Calculated properties

We ran r²SCAN+rVV10 on rescaled rev-vdW-DF2 geometries on subsurface interstitial F under the Sc-terminated ScSi(010) surface (axes c < a < b, 1.7 F atoms/nm², most stable site up to 2.15 Å deep) (remark: the same calculation in rev-vdW-DF2 missed its lab check on pure metals; run without spin, though it may be magnetic; metastable, as a structure with a displaced host atom lies lower) and found that its absorption energy of fluorine with respect to gaseous HF minus half a molecule of H$_{2}$ (negative values are exothermic) is 1.04 eV and its energy relative to adsorbed F is 3.49 eV. When the aqueous cleavage of the Zn-O bond of Zn(OH)(H2O)2-OIn(OH)2(H2O) (a cluster model of an oxide of In, Ga, Zn or Sn, such as IGZO or ITO) by H2O2 (keeping its O-O bond) (microsolvated by 3 extra waters, 1 mol/L etchant, metal binds the entering ligand first) is calculated with LC-ωPBE-D3(BJ)/SMD//B3LYP-D4 (remark: this method missed its lab check; the metal has fewer neighbors than in many solids, so may react far more easily than its film; the metal may hold too few waters; ωB97M-V's barriers on metals are below measured ones; forms with a further bridge, which can be much lower, were left out), the log10 of the pseudo-first-order Eyring rate constant per bond in s⁻¹ at 25 °C and 1 mol/L etchant is 6.9. We ran r²SCAN on Sn-doped polar orthorhombic ZrO$_{2}$ (Pca2₁) with Sn on 6.25% of cation sites ((111) film with ε$_{xx}$ = ε$_{yy}$ = 0% in the film plane, one Zr$_{30}$Sn$_{2}$O$_{64}$ SQS supercell, homogeneous reversal via space group Pbcm, O atoms traversing the cation planes) (remark: not checked against measurements) and found that its polarisation switching barrier is 147.2 meV per formula unit, its energy difference between the reversed and initial states at fixed dopant positions is 0.2 meV per formula unit and its half the switched polarization along c is 70.9 μC cm⁻². When a Si atom (in Cl3Si; bonded to 3 Cl, and to 2 Ru of the surface) of the adsorbed product of the step Si2Cl6 → SiCl3* + SiCl3* (SiCl3 = trichlorosilyl) on O(2×2)/Ru(0001) surface with hcp-site O at 1/4 ML coverage (at a coverage of 0.99/nm²) is calculated with RPBE ΔSCF on r²SCAN+rVV10 geometries (remark: not checked against measurements; the product may have lower forms), the Si 2p3/2 binding energy shift with respect to Si bound to 3 Cl and another Si in gaseous Si$_{2}$Cl$_{6}$ (adsorbate-free surface's work function added) is -2.36 eV. We ran harmonic transition-state theory on r²SCAN+rVV10//rev-vdW-DF2 on the reaction cyclo[C(CH$_{2}$CH$_{3}$)CH$_{2}$CH$_{2}$CH$_{2}$CH]* → cyclo[C(CH$_{2}$CH$_{3}$)CH$_{2}$CH$_{2}$CHCH]* + H* on Al-terminated NiAl(100) (remark: the same calculation in rev-vdW-DF2 missed its lab check on barriers) and found that its log₁₀ of the forward rate constant k$_{f}$ (s⁻¹) at 200 °C is 4.9, its log₁₀ of the forward rate constant k$_{f}$ (s⁻¹) at 300 °C is 6.4, its log₁₀ of the forward rate constant k$_{f}$ (s⁻¹) at 400 °C is 7.4, its 300 °C reverse rate constant per site at unit coverages, log10(k/s⁻¹) is 2.2 and its reactive sticking coefficient at 300 °C (log10) is 0.0. We ran rev-vdW-DF2//r²SCAN+rVV10 on the reaction Cl(g) → Cl(surface) on Rh(111) slab, initially bare, with Cl surface coverage of 8.0 atoms per square nanometre (cell area 0.75 nm²) (remark: r2SCAN+rVV10 missed its lab check; r2SCAN+rVV10's magnetism here may be an artefact) and found that its integral reaction energy at this coverage, averaged from zero coverage is -3.20 eV. We ran r²SCAN molecular dynamics on the recoil ejection of O from the surface of restructured bare β-Ga$_{2}$O$_{3}$(010) surface (1.37 nm² cell at 0 K, topmost O with 2 O-Ga bonds to the surface, kick at 50° from the outward normal and a random open azimuth) (remark: not checked against measurements) and found that its outward kinetic energy of escaped oxygen (estimated, 9.368 eV recoil) is 0.08 eV, its outward kinetic energy of escaped oxygen (estimated, 10.28 eV recoil) is 0.54 eV and its outward kinetic energy of escaped oxygen (estimated, 14.25 eV recoil) is 2.43 eV. When the reaction Mo(PhEt)2* → Mo(cyclo[C(CHCH3)CHCHCHCHCH])(PhEt)* + H* on Mo(321) precovered with 7.8 O per nm² (1.67 nm² cell, PhEt: ethylbenzene) is calculated with rev-vdW-DF2 (remark: this method missed its lab check on clean surfaces' barriers; a pose with a barely broken bond is lower; an adsorbate's ring lies on the surface, and has nearly left its metal; an adsorbed state may be short-lived), the activation energy (E$_{a}$) relative to the adsorbed reactant state is 0.54 eV. When gaseous InO(OH) (name: hydroxooxoindium) is calculated with binary-encounter-Bethe (BEB) theory on Hartree-Fock orbitals with an ωB97M-V threshold (remark: this method missed its lab check), the maximum total ionisation cross section by electron impact is 7.80 Å². We ran r²SCAN on a Re dopant on a Ta site (ReTa) in ferroelectric LiTaO$_{3}$ (#161) and found that its nearest-neighbor Re-O distance (charge state +2) is 1.81 Å, its rhenium displacement from the lattice site in the +2 charge state is 0.05 Å, its nearest-neighbor Re-O distance (charge state 0) is 1.91 Å, its rhenium displacement from the lattice site in the 0 charge state is 0.06 Å, its nearest-neighbor Re-O distance (charge state -1) is 2.00 Å and its rhenium displacement from the lattice site in the -1 charge state is 0.08 Å. We ran PBE0-D3(BJ)//ωB97X-D3(BJ) on the entrance-channel complex of the gas-phase TaH$_{3}$Br$_{2}$ + SiH$_{4}$ → TaH$_{4}$Br + SiH$_{3}$Br exchange reaction (S = 0) (remark: not checked against measurements) and found that its ΔH(298 K) relative to separated reactants is -37.5 kJ/mol. When an O atom (bonded to 1 H at 0.98 Å and 2 Al at 1.80 to 1.81 Å; bonded to the added H; 0.5 Å into the amorphous SiO2 from the interface) at interstitial H (charge +1; 1.5 Å into the amorphous SiO2 from the interface) in a stack of a-Al$_{2}$O$_{3}$ on a-SiO$_{2}$ is calculated with HSE06 ΔSCF (remark: atoms' shifts narrowly missed their lab check; one small model of the interface; includes a wider rearrangement of the stack; includes this model's interface dipole), the ΔE$_{B}$(O 1s) referenced to the average line position inside the a-Al$_{2}$O$_{3}$ layer without the defect is 2.69 eV. We ran r²SCAN+rVV10 on the band of the scissor of NH2 bonded to Hf and Si (mixed with the scissor of NH2 bonded to Hf; scissor of NH2 bonded to Si; 2 modes per cell) at the reacting site after the step N-HfCl(NH2)2* + NH3 → N-Hf(NH2)3* + HCl (earlier: HfCl4 binds at N-H and loses Cl as HCl, then NH3 replaces the grafted group's Cl with NH2, releasing HCl (twice)) on NH$_{2}$/NH-terminated β-Si$_{3}$N$_{4}$(0001) (6.0 NH$_{2}$ nm⁻², 6.0 NH nm⁻²) (simulation cell of 1.5 nm²) (remark: the product may have lower forms) and found that its weight of the assigned motion in the band is 52 %. We ran CCSD(T)//ωB97X-D3(BJ) on the gas-phase dissociation Hf(NH2)3(NMe2) → Hf(NH2)2(NMe2) + NH2 (remark: not checked against measurements) and found that its BDE at 0 K is 4.54 eV. We ran r²SCAN+rVV10 on a surface O atom (bonded to 2 H and Ta; donating an H bond to Cl, donating an H bond to O; 1.1 Å below the adsorbate-free surface's top heavy atom) beside reacted SiMe3Cl (split into C3H9Si (on O) and Cl (with no bond to the surface)) on Ta$_{2}$O$_{5}$ (amorphous, 4.7 surface OH per nm²) (at a coverage of 0.79/nm²) (remark: one small patch, and a learned potential made the glass; the surface is metastable, as it has a lower form; other products may be lower) and found that its smallest bond length d(O–H) is 0.99 Å, its d$_{max}$(O–H) is 1.01 Å, its r(O-Ta) is 2.15 Å, its d(H···Cl) of the donated H-bond is 1.96 Å and its d(H···O) of the donated H-bond is 1.84 Å. We ran rev-vdW-DF2 on the band of the O-H stretch of OH bonded to Si (one mode per cell) at the reacting site before the step O-MoOCl3* + H2O → O-MoOCl2(OH)* + HCl (earlier: MoOCl4 binds at O-H and loses Cl as HCl) on α-cristobalite SiO$_{2}$(101) with a single-silanol density of 4.9 nm⁻² (simulation cell of 1.6 nm²) (remark: such values missed their lab check in r2SCAN+rVV10) and found that its harmonic frequency is 3677 cm-1.